crystal & space group & system & method & conduction band minimum below the vacuum level [eV] & lab value \\
\hline
orthorhombic diniobium pentoxide (010) surface & #59 & film thickness 12.8 Å & DFT (r2SCAN) & 4.36 & Nb2O5 (phase not stated): electron affinity 4.25 eV \\